First-principles data

formula & symmetry & case & functional & result \\
\hline
ZrCo2P2 & P-3m1, #164 & ε_[11-20] = +2%, uniaxial & HSE06 & lowest Γ-point phonon frequency excluding acoustic modes (imaginary reported as negative) 175.1 cm⁻¹ \\
MgAl2Se4 & Fd-3m, #227 & - & PBEsol & static dielectric constant ε0 11.7 \\